We ran r2SCAN+rVV10 on Rb3BN2 (Pnnm, orthorhombic) and found that its density is 3.87 g/cm3 and its cohesive energy E_c is 3.60 eV atom⁻¹.